1. Rh$_3$Co$_3$Ru$_2$ (space group P2/m): r²SCAN average volume per atom 13.0 Å³ per atom
2. Na$_2$SnI$_3$Cl (space group Amm2): PBEsol average volume per atom 34.9 Å³ per atom